{"compound": "orthorhombic Al1 Ba2 Ge2 Li1", "space_group": "Ibam", "method": "r2SCAN", "CIE L*": 74, "a* coordinate in CIELAB color space": 1, "CIE 1976 b* coordinate": -2, "colour coordinate C* (CIELAB)": 2}
{"compound": "Sc2CoNi", "space_group": "P4/mmm", "method": "r2SCAN", "CIE L*": 70, "a* coordinate in CIELAB color space": 0.00, "CIE 1976 b* coordinate": -4, "colour coordinate C* (CIELAB)": 4}
{"compound": "Ta3Nb4W", "space_group": "P4/mmm", "method": "r2SCAN", "CIE L*": 76, "a* coordinate in CIELAB color space": 0.00, "CIE 1976 b* coordinate": -1, "colour coordinate C* (CIELAB)": 1}
{"compound": "Y2Ag3", "space_group": "I4/mmm", "method": "r2SCAN", "CIE L*": 73, "a* coordinate in CIELAB color space": 4, "CIE 1976 b* coordinate": 6, "colour coordinate C* (CIELAB)": 7}